{"formula": "Ag2PbSiS2Se2", "sg": "Fmm2", "xc": "TASK", "effective mass of electrons [m_0]": 0.39}
{"formula": "Lu4C3", "sg": "I-43d", "xc": "DFT (PBEsol)", "effective mass of electrons [m_0]": 0.10}
{"formula": "SrMgS2O8", "sg": "R-3", "xc": "HISS", "effective mass of electrons [m_0]": 0.50}
{"formula": "Zn3WN4", "sg": "I-42m", "xc": "DFT-LDA", "remark": "doubtful", "effective mass of electrons [m_0]": 0.62}
{"formula": "Fr2Se3", "sg": "Cmc21", "xc": "r²SCAN+D3(BJ)-ATM+SOC", "effective mass of electrons [m_0]": 0.51}
{"formula": "SnGe5Se5Te", "sg": "P3m1", "xc": "DFT (r2SCAN)", "effective mass of electrons [m_0]": 0.25}
{"formula": "Ag2CaGeCl6", "sg": "R3", "xc": "DFT (PBEsol)", "effective mass of electrons [m_0]": 1.25}
{"formula": "Au3NbTe4", "sg": "P-43m", "xc": "DFT (PBEsol)", "remark": "doubtful", "effective mass of electrons [m_0]": 1.00}